Q: What does one-shot HSE06 on r2SCAN+rVV10 orbitals and geometries give for a free-standing (111) film of 2 cation layers cut from monoclinic (P21/c) HfO2 (with 4 × (O replaced by 2 F) on each face per 49 Å² cell) (remark: not checked against measurements; it may have no barrier to the lower form; only metastable; the k-mesh can miss a band edge)?
A: The bulk-referenced electron affinity (average of the two surfaces) is 5.13 eV.

Task: estimate the r2SCAN+rVV10 result for a free-standing (101) slab of tetragonal (P42/nmc) ZrO₂ with 3 cation layers (Miller indices referred to a 3.6 × 3.6 × 5.2 Å cell, 4 H₂O adsorbed per 45 Å² surface cell on each side) (remark: not checked against measurements; sensitive to the arrangement of H; the k-mesh can miss a band edge).
Answer: bulk-referenced electron affinity (average of the two surfaces) 1.33 eV

Task: estimate the one-shot HSE06 on r2SCAN+rVV10 orbitals and geometries result for brookite TiO₂(001) (Pbca, free-standing slab, 6 cation layers) (Miller indices referred to a 9.2 × 5.4 × 5.1 Å cell, 1 NH₃ adsorbed per 50 Å² surface cell on each side) (remark: not checked against measurements; sensitive to the arrangement of H; one-shot gaps come out too wide in this compound; the k-mesh can miss a band edge).
Answer: bulk-referenced electron affinity (average of the two surfaces) 2.84 eV

Q: What does r2SCAN+rVV10 give for a vacuum-separated Hf₀.₅Zr₀.₅O₂ (111) slab containing 2 cation planes and constructed from the non-centrosymmetric orthorhombic structure (space group Pca2_1) (polar direction c, Hf/Zr/Hf/Zr plane sequence, per 45 Å² cell the positive face gains 1 F⁻ and the negative face has as many O replaced with F) (remark: not checked against measurements; the k-mesh can miss a band edge)?
A: The χ (bulk CBM, P⁺ surface) is 3.25 eV and the E_vac − E_CBM(bulk) at the negative polar face is 2.71 eV.

Q: What does r2SCAN+rVV10 give for a free-standing (10-10) film of 2 cation layers cut from wurtzite (P63mc) AlN (bare) (remark: not checked against measurements; it may have no barrier to the lower form; only metastable; the k-mesh can miss a band edge)?
A: The bulk-referenced electron affinity (average of the two surfaces) is 1.30 eV.